Relaxed structures from a DFT study of interstitial H near the interface of monoclinic ZrO2(001) on amorphous SiO2

They can include metastable forms and reference structures, such as a clean host or a free molecule. Learned potentials proposed many of the starting structures, and made any amorphous part.

A periodic cell (HO178Si39Zr50, charge +1), relaxed in r2SCAN:
268
Lattice="11.5549 0 0 0.1303 11.6515 0 0 0 26.6745" pbc="T T T"
O 0.557 4.11 0.033
O 3.488 11.407 0.048
O 10.604 1.844 0.084
O 2.915 8.698 0.073
O 8.036 8.909 0.089
O 1.196 6.793 0.196
O 6.227 4.18 0.297
O 2.807 2.286 0.481
O 9.762 5.344 0.53
O 0.613 9.377 0.476
O 7.518 0.278 0.587
Zr 5.751 11.482 0.643
O 5.502 7.063 0.75
Zr 3.574 6.817 0.968
Zr 10.102 9.074 0.965
Zr 0.811 2.247 1.217
Zr 7.846 4.519 1.219
Zr 9.206 0.784 1.376
Zr 4.782 3.204 1.371
Zr 2.447 10.176 1.527
Zr 0.156 5.622 1.572
Zr 6.892 8.039 1.648
O 1.218 0.312 1.771
O 8.404 2.712 1.818
O 3.677 4.919 1.764
O 5.944 9.809 1.888
O 10.765 7.419 2.023
O 5.523 1.461 2.361
O 10.215 10.78 2.397
O 0.927 3.808 2.542
O 7.818 6.21 2.456
O 3.33 8.438 2.567
O 10.918 1.751 2.743
O 8.709 8.723 2.723
O 6.367 4.038 2.833
O 1.746 6.316 2.812
O 3.914 11.048 2.769
O 3.554 2.857 3.219
O 10.408 5.148 3.226
O 8.185 0.547 3.262
O 1.257 9.806 3.255
O 5.936 7.632 3.487
Zr 0.229 -0.001 3.659
Zr 7.218 2.307 3.697
Zr 2.665 4.644 3.711
Zr 9.592 7.024 3.72
Zr 4.901 9.425 3.748
Zr 4.019 1.06 4.015
Zr 1.802 8.003 4.118
Zr 8.756 10.391 4.084
Zr 10.953 3.381 4.15
Zr 6.387 5.733 4.163
O 1.968 0.773 4.425
O 4.381 5.406 4.504
O 6.738 10.085 4.492
O 8.947 3.012 4.564
O 11.343 7.58 4.602
O 5.908 1.329 5.048
O 1.311 3.663 5.112
O 8.286 5.975 5.13
O 10.633 10.639 5.052
O 3.681 8.314 5.168
O 11.259 1.474 5.356
O 6.682 3.808 5.419
O 2.105 6.117 5.438
O 9.054 8.449 5.402
O 4.44 10.806 5.364
O 3.626 2.094 5.908
O 1.384 9.071 5.915
O 8.356 11.457 5.917
O 10.582 4.455 5.962
O 6.012 6.674 6.064
Zr 1.616 1.749 6.301
Zr 6.356 11.053 6.317
Zr 8.562 4.085 6.383
Zr 3.975 6.408 6.401
Zr 10.961 8.685 6.368
Zr 9.992 0.422 6.718
Zr 5.364 2.773 6.725
Zr 3.149 9.727 6.746
Zr 0.781 5.109 6.788
Zr 7.767 7.41 6.796
O 2.195 11.542 7.069
O 4.437 4.586 7.191
O 6.824 9.22 7.161
O 9.14 2.301 7.268
O 11.447 6.925 7.302
O 6.272 1.076 7.693
O 1.65 3.402 7.736
O 10.962 10.374 7.655
O 8.636 5.719 7.797
O 4.038 8.033 7.798
O 0.122 1.292 7.974
O 7.096 3.645 8.043
O 4.847 10.604 7.967
O 2.476 5.965 8.085
O 9.444 8.249 8.088
O 8.849 0.059 8.531
O 1.996 9.354 8.515
O 4.289 2.448 8.559
O 11.186 4.733 8.648
O 6.699 7.091 8.722
Zr 1.123 11.197 8.898
Zr 7.985 1.877 8.965
Zr 3.361 4.254 9.017
Zr 5.725 8.893 8.992
Zr 10.309 6.571 9.115
Zr 4.743 0.61 9.306
Zr 0.168 2.929 9.382
Zr 9.437 9.915 9.379
Zr 7.155 5.259 9.456
Zr 2.524 7.62 9.475
O 2.754 0.211 9.718
O 7.456 9.58 9.828
O 5.152 4.92 9.937
O 0.526 7.16 10.018
O 9.748 2.194 10.152
O 11.3 10.301 10.231
O 6.622 0.863 10.309
O 2.011 3.237 10.327
O 9.02 5.423 10.434
O 4.429 7.826 10.44
O 0.542 1.056 10.518
O 7.434 3.325 10.583
O 5.191 10.322 10.582
O 2.865 5.659 10.687
O 9.781 8.003 10.824
O 4.337 1.665 11.101
O 2.088 8.962 11.136
O 9.008 11.068 11.187
O 11.31 3.921 11.287
Zr 2.349 1.216 11.58
O 6.757 6.215 11.614
Zr 10.576 0.33 11.655
Zr 9.265 3.703 11.68
Zr 4.747 5.976 11.707
Zr 0.119 8.336 11.741
Zr 7.09 10.568 11.696
Zr 6.154 2.256 11.835
Zr 3.858 9.549 11.944
Zr 1.547 4.65 12.059
O 3.009 11.233 12.403
Zr 8.459 7.139 12.502
O 7.585 8.883 12.514
O 5.007 3.911 12.562
O 1.471 6.977 12.613
O 11.07 10.114 12.729
O 7.231 0.727 12.943
O 2.536 2.93 12.894
O 9.66 1.738 12.963
O 0.577 0.579 13.112
O 7.621 3.15 13.136
O 4 7.794 13.074
O 9.433 5.047 13.163
O 5.435 10.638 13.176
O 3.28 5.458 13.339
O 10.587 7.2 13.287
O 4.779 1.651 13.637
Si 3.987 3.151 13.605
Si 8.23 1.772 13.749
O 0.463 4.874 13.68
Si 2.714 6.95 13.651
Si 0.381 10.867 13.92
Si 10.679 5.686 14.015
O 1.544 9.756 14.23
Si 4.951 0.107 14.291
O 8.187 7.027 14.494
O 3.731 11.346 15.04
O 3.862 3.547 15.122
O 2.288 7.435 15.144
O 10.835 10.993 15.107
O 8.128 1.689 15.364
O 6.029 0.25 15.476
O 10.519 5.447 15.609
Si 1.616 8.841 15.6
O 9.043 9.151 15.831
Si 8.312 7.69 15.948
O 1.41 0.456 15.983
O 11.644 8.721 16.102
Si 10.449 9.833 16.181
Si 6.815 1.377 16.32
Si 2.869 11.253 16.384
O 5.933 2.732 16.536
H 0.751 0.679 16.647
Si 4.543 3.586 16.576
O 6.836 7.852 16.552
O 2.508 9.685 16.656
O 4.723 5.155 16.888
O 9.116 6.872 17.12
Si 10.376 5.864 17.167
O 3.485 0.265 17.649
O 3.452 2.932 17.57
O 0.185 6.595 17.637
O 10.436 10.546 17.612
O 4.612 7.739 17.744
O 7.177 0.751 17.761
Si 6.12 8.351 17.897
Si 4.222 6.183 18.043
O 6.359 9.942 17.956
O 10.172 4.679 18.295
O 2.644 6.055 18.275
Si 3.094 1.633 18.448
O 1.506 1.559 18.763
Si 7.061 11.145 18.783
Si 1.21 6.459 18.875
Si 10.143 10.735 19.188
O 6.692 7.75 19.301
O 5.033 5.699 19.352
O 8.531 10.784 19.399
O 10.77 0.439 19.631
O 1.323 7.86 19.65
O 4.005 1.717 19.758
Si 10.841 4.426 19.787
O 0.637 5.319 19.866
Si 0.411 1.471 19.974
O 10.829 9.516 20.007
O 5.994 11.457 19.954
O 11.25 2.899 20.074
Si 6.203 6.466 20.154
O 7.453 5.487 20.39
O 1.821 10.257 20.513
Si 0.732 9.042 20.554
Si 4.857 0.777 20.757
O 9.86 4.841 21.003
O 1.225 1.02 21.319
O 5.867 1.733 21.564
Si 8.39 5.013 21.619
O 5.542 6.856 21.589
O 3.844 11.634 21.626
Si 2.238 11.334 21.671
O 5.284 4.231 22.06
O 0.576 8.573 22.098
O 7.801 3.591 22.194
Si 6.293 3.016 22.426
Si 5.1 5.728 22.664
O 8.364 6.179 22.77
O 1.765 10.679 23.098
O 3.6 5.853 23.185
Si 0.784 9.405 23.469
O 6.098 2.492 23.954
O 6.066 5.861 23.958
O 10.91 9.892 24.023
Si 7.471 6.622 24.067
O 7.224 8.199 24.301
O 10.226 0.69 24.376
O 1.725 4.703 24.399
O 11.348 2.989 24.453
O 8.395 10.464 24.527
O 3.565 1.436 24.619
Si 3.239 5.183 24.622
O 1.369 8.445 24.63
O 10.801 5.512 24.799
Si 9.918 10.846 24.847
Si 4.838 2.438 24.943
O 4.165 3.898 25.001
Si 0.344 4.371 25.098
Si 11.202 1.609 25.238
Si 7.385 9.464 25.32
O 8.231 6.054 25.392
O 1.146 1.051 25.686
O 6.046 10.251 25.743
O 3.469 6.223 25.785
Si 9.789 6.241 25.825
Si 2.778 1.083 25.999
O 10.238 7.755 26.052
Si 1.414 8.273 26.23
O 5.269 1.836 26.404
O 10.066 10.848 26.468

A periodic cell (HO178Si39Zr50, charge +1), relaxed in HSE06:
268
Lattice="11.5549 0 0 0.1303 11.6515 0 0 0 26.6745" pbc="T T T"
O 0.549 4.129 0.099
O 8.029 8.905 0.128
O 3.496 11.431 0.116
O 10.608 1.858 0.16
O 1.191 6.821 0.248
O 2.913 8.71 0.154
O 6.253 4.179 0.356
O 2.825 2.311 0.545
O 0.615 9.396 0.545
O 9.736 5.369 0.555
O 7.532 0.286 0.658
Zr 5.78 11.498 0.653
O 5.474 7.089 0.852
Zr 3.55 6.827 1.041
Zr 10.102 9.086 1.007
Zr 0.819 2.262 1.272
Zr 7.85 4.526 1.288
Zr 9.212 0.802 1.444
Zr 4.794 3.215 1.405
Zr 0.147 5.648 1.615
Zr 2.453 10.197 1.595
Zr 6.88 8.068 1.697
O 1.231 0.335 1.834
O 3.695 4.921 1.824
O 8.401 2.718 1.868
O 5.924 9.83 1.919
O 10.751 7.429 2.064
O 5.521 1.488 2.388
O 7.813 6.233 2.499
O 10.215 10.802 2.453
O 0.926 3.832 2.585
O 3.326 8.464 2.636
O 10.937 1.771 2.786
O 1.762 6.334 2.831
O 8.712 8.746 2.763
O 3.905 11.059 2.846
O 6.382 4.058 2.878
O 8.207 0.573 3.332
O 3.566 2.871 3.269
O 10.422 5.175 3.266
O 1.263 9.829 3.306
O 5.958 7.666 3.545
Zr 0.231 0.013 3.699
Zr 7.219 2.326 3.733
Zr 2.675 4.658 3.733
Zr 9.592 7.043 3.754
Zr 4.903 9.442 3.793
Zr 4.019 1.077 4.057
Zr 8.758 10.406 4.132
Zr 10.959 3.399 4.186
Zr 6.389 5.756 4.199
Zr 1.805 8.02 4.163
O 1.97 0.788 4.469
O 4.385 5.441 4.526
O 6.743 10.117 4.521
O 8.948 3.065 4.565
O 11.344 7.613 4.628
O 5.908 1.34 5.078
O 1.315 3.676 5.142
O 10.635 10.655 5.101
O 8.283 5.993 5.159
O 3.68 8.326 5.215
O 11.259 1.479 5.374
O 6.683 3.805 5.438
O 2.112 6.128 5.446
O 9.065 8.453 5.438
O 4.456 10.801 5.416
O 3.634 2.079 5.95
O 10.591 4.448 5.997
O 1.393 9.076 5.954
O 8.366 11.418 5.986
O 6.022 6.663 6.107
Zr 1.619 1.756 6.316
Zr 8.562 4.098 6.386
Zr 3.982 6.417 6.412
Zr 10.968 8.703 6.393
Zr 6.364 11.05 6.351
Zr 5.373 2.766 6.747
Zr 9.998 0.433 6.752
Zr 0.79 5.128 6.801
Zr 7.772 7.423 6.83
Zr 3.156 9.736 6.788
O 2.204 11.548 7.11
O 9.085 2.273 7.211
O 4.417 4.565 7.177
O 6.81 9.215 7.183
O 11.443 6.939 7.308
O 6.267 1.07 7.716
O 1.655 3.42 7.748
O 10.98 10.383 7.709
O 8.648 5.732 7.813
O 4.054 8.04 7.829
O 0.136 1.309 7.95
O 7.11 3.66 8.03
O 4.861 10.599 8.018
O 2.499 5.979 8.064
O 9.464 8.274 8.127
O 2.019 9.367 8.544
O 8.927 0.098 8.62
O 4.317 2.44 8.604
O 11.237 4.781 8.659
O 6.743 7.12 8.75
Zr 1.11 11.198 8.898
Zr 7.984 1.9 8.951
Zr 3.369 4.25 8.982
Zr 5.747 8.896 9.027
Zr 10.339 6.597 9.125
Zr 4.758 0.593 9.344
Zr 0.137 2.946 9.36
Zr 7.184 5.266 9.449
Zr 9.475 9.927 9.443
Zr 2.564 7.622 9.471
O 2.744 0.208 9.759
O 7.478 9.65 9.832
O 5.171 4.95 9.861
O 9.722 2.428 9.973
O 0.56 7.196 10.019
O 6.655 0.846 10.321
O 2.023 3.175 10.323
O 11.358 10.231 10.307
O 9.044 5.449 10.436
O 0.449 1.036 10.461
O 4.458 7.807 10.452
O 7.417 3.331 10.567
O 2.883 5.611 10.632
O 5.183 10.275 10.646
O 9.833 8.019 10.853
O 2.181 8.927 11.131
O 4.365 1.57 11.153
O 11.345 3.902 11.272
O 9.112 10.966 11.333
Zr 2.316 1.332 11.471
Zr 9.293 3.71 11.631
Zr 4.788 5.939 11.641
O 6.787 6.186 11.566
Zr 7.131 10.55 11.721
Zr 10.738 0.179 11.829
Zr 6.205 2.223 11.84
Zr 0.19 8.33 11.75
Zr 1.569 4.635 12.038
Zr 3.883 9.455 12.032
O 5.094 3.902 12.48
O 1.532 6.899 12.549
Zr 8.47 7.103 12.48
O 7.557 8.835 12.483
O 2.842 11.186 12.516
O 0.144 10.216 12.835
O 0.823 0.839 12.931
O 9.729 1.688 12.925
O 2.619 2.954 12.856
O 7.277 0.713 12.959
O 4.094 7.654 13.029
O 7.716 3.118 13.071
O 9.476 5.059 13.117
O 5.432 10.685 13.159
O 3.326 5.364 13.251
O 10.62 7.206 13.26
Si 1.496 10.982 13.536
Si 4.061 3.22 13.562
Si 2.769 6.849 13.604
O 4.857 1.704 13.653
Si 8.311 1.753 13.731
O 0.492 4.866 13.65
O 2.153 9.39 13.919
Si 10.716 5.69 13.981
Si 5.067 0.165 14.298
O 8.107 6.947 14.438
O 4.018 3.666 15.067
O 2.319 7.2 15.12
O 10.253 11.087 15.147
O 3.906 11.394 15.116
O 1.419 11.461 15.14
H 10.8 0.096 15.324
O 8.199 1.786 15.349
O 6.177 0.29 15.442
Si 1.748 8.707 15.37
O 10.561 5.469 15.573
O 0.165 8.818 15.616
O 9.1 8.919 15.829
Si 8.234 7.553 15.921
Si 10.443 9.745 16.058
Si 2.691 11.118 16.109
Si 6.905 1.43 16.316
O 6.781 7.867 16.522
O 2.551 9.545 16.496
O 5.987 2.758 16.553
Si 4.594 3.607 16.563
O 4.725 5.15 16.992
Si 10.292 5.784 17.139
O 8.916 6.617 17.073
O 2.729 0.32 17.426
O 3.439 2.89 17.419
O 10.64 10.19 17.589
O 7.223 0.766 17.748
O 11.544 6.663 17.688
O 4.547 7.758 17.694
Si 6.053 8.374 17.859
O 6.319 9.968 17.927
Si 4.111 6.226 18.045
O 10.155 4.545 18.209
O 2.515 6.099 18.165
Si 2.906 1.662 18.299
Si 7.117 11.131 18.738
O 1.44 1.96 18.863
Si 1.092 6.423 18.853
Si 10.233 10.636 19.085
O 8.613 10.714 19.229
O 6.581 7.786 19.285
O 10.841 0.391 19.391
O 4.018 1.424 19.416
O 4.816 5.828 19.439
Si 10.743 4.35 19.744
O 1.228 7.75 19.738
O 0.575 5.194 19.773
Si 0.329 1.495 19.946
O 6.135 11.45 19.989
O 10.836 9.532 20.104
O 11.011 2.825 20.187
Si 6.063 6.538 20.171
O 7.291 5.522 20.358
O 1.857 10.147 20.523
Si 4.842 0.741 20.614
Si 0.72 8.985 20.615
O 9.73 4.904 20.876
O 1.149 0.929 21.244
O 5.683 1.873 21.384
O 3.693 0.001 21.526
Si 8.279 5.041 21.542
O 5.482 6.939 21.637
Si 2.228 11.296 21.617
O 7.694 3.613 22.112
O 5.2 4.315 22.093
O 0.576 8.557 22.172
Si 6.179 3.053 22.346
Si 5.06 5.806 22.713
O 8.306 6.193 22.708
O 1.792 10.685 23.077
O 3.578 5.93 23.283
Si 0.812 9.431 23.509
O 6.01 2.434 23.847
O 6.06 5.92 23.979
Si 7.481 6.653 24.039
O 10.951 9.939 24.077
O 7.25 8.227 24.308
O 10.233 0.716 24.452
O 11.334 3.013 24.528
O 1.752 4.67 24.472
O 8.426 10.471 24.572
O 3.531 1.449 24.669
Si 3.252 5.187 24.689
O 1.398 8.504 24.697
Si 4.828 2.429 24.933
O 10.85 5.552 24.855
Si 9.94 10.864 24.902
O 4.205 3.909 25.012
Si 0.357 4.387 25.162
Si 11.201 1.636 25.313
O 8.274 6.077 25.334
Si 7.407 9.47 25.348
O 1.148 1.099 25.779
Si 9.797 6.265 25.849
O 6.077 10.274 25.77
O 3.467 6.185 25.889
Si 2.787 1.108 26.069
O 10.239 7.776 26.108
Si 1.416 8.302 26.292
O 5.283 1.846 26.398
O 10.067 10.854 26.526

A periodic cell (HO178Si39Zr50, net moment 1 μB), relaxed in HSE06:
268
Lattice="11.5549 0 0 0.1303 11.6515 0 0 0 26.6745" pbc="T T T"
O 10.614 1.857 0.15
O 0.552 4.135 0.095
O 2.901 8.724 0.132
O 8.026 8.915 0.125
O 3.498 11.436 0.109
O 1.191 6.823 0.241
O 6.242 4.199 0.357
O 2.811 2.315 0.544
O 0.603 9.398 0.535
O 9.738 5.365 0.561
O 7.523 0.29 0.654
Zr 5.767 11.504 0.681
O 5.471 7.101 0.827
Zr 3.55 6.841 1.023
Zr 10.093 9.092 1.007
Zr 0.815 2.266 1.276
Zr 7.842 4.53 1.286
Zr 9.204 0.807 1.44
Zr 4.79 3.231 1.429
Zr 0.146 5.652 1.622
Zr 2.443 10.201 1.587
Zr 6.874 8.066 1.698
O 1.222 0.338 1.821
O 3.681 4.94 1.807
O 8.395 2.722 1.854
O 5.924 9.83 1.913
O 10.742 7.432 2.052
O 5.512 1.486 2.394
O 10.205 10.802 2.436
O 7.803 6.233 2.495
O 0.92 3.833 2.586
O 3.317 8.464 2.614
O 10.93 1.771 2.787
O 1.747 6.337 2.837
O 8.705 8.745 2.75
O 3.904 11.063 2.822
O 6.371 4.055 2.874
O 8.203 0.579 3.319
O 3.565 2.886 3.266
O 10.421 5.181 3.266
O 1.263 9.837 3.3
O 5.943 7.666 3.531
Zr 0.23 0.021 3.703
Zr 7.216 2.329 3.74
Zr 2.662 4.668 3.746
Zr 9.585 7.049 3.754
Zr 4.892 9.447 3.788
Zr 4.011 1.081 4.057
Zr 8.748 10.408 4.126
Zr 10.954 3.404 4.197
Zr 6.378 5.759 4.207
Zr 1.797 8.024 4.165
O 1.963 0.801 4.456
O 4.376 5.439 4.522
O 6.729 10.124 4.501
O 8.943 3.072 4.553
O 11.335 7.623 4.611
O 5.901 1.351 5.067
O 1.312 3.687 5.145
O 10.627 10.668 5.079
O 8.279 6.001 5.155
O 3.67 8.341 5.198
O 11.264 1.492 5.388
O 6.681 3.817 5.434
O 9.055 8.46 5.418
O 4.442 10.818 5.392
O 2.107 6.134 5.452
O 3.624 2.087 5.938
O 10.583 4.444 5.997
O 1.379 9.07 5.95
O 8.355 11.421 5.958
O 6.01 6.667 6.092
Zr 1.616 1.758 6.337
Zr 6.349 11.058 6.341
Zr 8.555 4.099 6.398
Zr 3.97 6.418 6.427
Zr 10.954 8.694 6.394
Zr 9.985 0.434 6.744
Zr 5.36 2.785 6.749
Zr 0.784 5.117 6.825
Zr 7.767 7.419 6.829
Zr 3.14 9.747 6.785
O 6.793 9.21 7.149
O 2.175 11.552 7.09
O 9.062 2.273 7.184
O 4.416 4.586 7.189
O 11.425 6.924 7.286
O 6.245 1.079 7.69
O 10.959 10.382 7.679
O 1.655 3.403 7.756
O 8.633 5.723 7.813
O 4.029 8.044 7.808
O 0.122 1.301 8.005
O 7.095 3.66 8.038
O 4.845 10.609 7.979
O 2.485 5.969 8.084
O 9.45 8.263 8.088
O 2.018 9.388 8.543
O 8.886 0.098 8.553
O 4.304 2.463 8.575
O 11.236 4.756 8.665
O 6.717 7.106 8.731
Zr 1.106 11.217 8.934
Zr 7.982 1.904 8.95
Zr 3.352 4.254 9.023
Zr 5.727 8.895 8.995
Zr 10.322 6.58 9.128
Zr 4.738 0.62 9.32
Zr 0.159 2.935 9.42
Zr 9.454 9.939 9.387
Zr 7.158 5.266 9.476
Zr 2.515 7.635 9.49
O 2.73 0.258 9.715
O 7.463 9.627 9.775
O 9.719 2.456 9.933
O 5.145 4.936 9.915
O 0.541 7.174 9.97
O 11.329 10.236 10.241
O 6.625 0.874 10.286
O 2.024 3.219 10.352
O 4.445 7.818 10.431
O 9.017 5.438 10.451
O 0.477 1.001 10.617
O 7.41 3.329 10.571
O 5.2 10.317 10.569
O 2.867 5.647 10.679
O 9.786 7.97 10.799
O 4.346 1.649 11.105
O 2.127 8.929 11.146
O 9.036 11.06 11.177
O 11.334 3.921 11.3
Zr 2.34 1.22 11.586
Zr 9.286 3.668 11.64
O 6.752 6.175 11.582
Zr 4.749 5.979 11.678
Zr 7.129 10.552 11.669
Zr 6.166 2.249 11.819
Zr 0.117 8.327 11.766
Zr 3.877 9.553 11.937
Zr 10.829 11.638 11.895
Zr 1.568 4.639 12.074
Zr 8.479 7.092 12.449
O 7.558 8.807 12.391
O 3.048 11.239 12.384
O 5.028 3.888 12.549
O 1.476 6.949 12.616
O 11.086 9.923 12.744
O 7.215 0.737 12.91
O 9.68 1.661 12.879
O 2.562 2.924 12.906
O 4.018 7.791 13.045
O 7.671 3.12 13.082
O 9.434 4.989 13.147
O 5.502 10.621 13.138
O 0.676 0.623 13.235
O 10.57 7.125 13.25
O 3.307 5.462 13.315
Si 4.022 3.126 13.595
Si 2.734 6.952 13.626
O 4.78 1.617 13.651
Si 8.276 1.742 13.693
O 0.477 4.84 13.682
H 8.644 10.495 13.833
Si 10.676 5.631 13.988
Si 5.049 0.073 14.275
O 1.595 9.881 14.319
O 8.162 7.023 14.443
Si 0.824 11.341 14.541
O 3.94 3.577 15.1
O 2.319 7.467 15.108
O 3.935 11.168 15.1
O 10.885 11.057 15.15
O 8.191 1.716 15.318
O 6.142 0.268 15.435
O 10.512 5.404 15.587
Si 1.652 8.862 15.594
O 9.1 9.136 15.705
O 1.508 0.358 15.791
Si 8.334 7.7 15.881
O 0.125 8.719 16.084
Si 10.485 9.826 16.136
Si 6.892 1.403 16.288
Si 2.932 11.199 16.346
O 5.991 2.746 16.523
O 6.886 7.915 16.541
Si 4.599 3.599 16.559
O 2.533 9.657 16.708
O 4.754 5.164 16.905
Si 10.37 5.849 17.131
O 9.132 6.881 17.058
O 3.494 2.95 17.532
O 3.427 0.302 17.614
O 0.181 6.565 17.615
O 10.362 10.404 17.619
O 7.225 0.764 17.735
O 4.652 7.743 17.721
Si 6.152 8.37 17.887
Si 4.227 6.203 18.037
O 6.371 9.961 17.985
O 10.138 4.683 18.275
O 2.646 6.101 18.269
Si 3.076 1.673 18.41
O 1.506 1.669 18.755
Si 7.082 11.181 18.778
Si 1.191 6.44 18.862
Si 10.138 10.716 19.173
O 6.696 7.753 19.297
O 5.005 5.731 19.368
O 8.533 10.819 19.425
O 10.792 0.425 19.531
O 3.996 1.735 19.719
O 1.246 7.816 19.687
Si 10.808 4.41 19.759
O 0.629 5.268 19.824
Si 0.393 1.478 19.919
O 6.011 11.524 19.937
O 11.176 2.878 20.067
O 10.812 9.538 20.063
Si 6.181 6.489 20.159
O 7.417 5.496 20.399
O 1.826 10.206 20.522
Si 0.706 9.024 20.585
Si 4.839 0.812 20.731
O 9.831 4.851 20.975
O 1.192 0.99 21.263
O 5.813 1.775 21.573
Si 8.371 5.027 21.613
O 5.52 6.882 21.595
Si 2.223 11.326 21.639
O 3.825 11.649 21.582
O 5.266 4.267 22.1
O 0.565 8.578 22.14
O 7.773 3.612 22.202
Si 6.265 3.041 22.443
Si 5.093 5.768 22.689
O 8.361 6.203 22.753
O 1.764 10.696 23.084
O 3.603 5.892 23.239
Si 0.786 9.434 23.495
O 6.08 2.503 23.969
O 6.079 5.918 23.962
O 10.918 9.935 24.049
Si 7.491 6.663 24.06
O 7.244 8.236 24.316
O 10.237 0.719 24.442
O 11.354 3.014 24.522
O 1.741 4.713 24.461
O 8.407 10.488 24.568
O 3.56 1.469 24.68
Si 3.251 5.211 24.674
O 1.369 8.503 24.681
O 10.827 5.541 24.854
Si 9.927 10.871 24.892
Si 4.839 2.463 24.984
O 4.185 3.929 25.034
Si 0.357 4.395 25.161
Si 11.211 1.635 25.306
O 8.257 6.086 25.369
Si 7.394 9.487 25.356
O 1.157 1.089 25.754
O 3.469 6.241 25.844
O 6.065 10.286 25.777
Si 9.792 6.265 25.86
Si 2.791 1.115 26.067
O 10.236 7.776 26.1
Si 1.403 8.305 26.281
O 5.271 1.866 26.445
O 10.062 10.856 26.511
